orthorhombic Cd1 In1 S4 Y1 in Imma; DFT-r2SCAN; formation energy: -1.35 eV/atom
MgBeO2 in Pna21; DFT-r2SCAN; bulk modulus: 167 GPa